[LAK on r2SCAN geometries] a-In–Ga–Zn–O with cation ratio In:Ga:Zn = 1:1:2, In atom (bonded to 6 O; to 5 O without the defect; 3.14 Å from the defect) at interstitial H (charge -1; as a hydroxyl; nearest metals Ga at 2.3 Å, Zn at 2.4 Å, Zn at 2.5 Å, Ga at 2.6 Å and In at 2.8 Å) (remark: such values missed their lab check, which had only other elements; a learned potential made the glass; metals trap two of the electrons, and in HSE06 such forms are almost never as stable as charge +1; includes a lasting rearrangement of the glass; the sign means little, as η is near 1): ¹¹⁵In C_Q = -151 MHz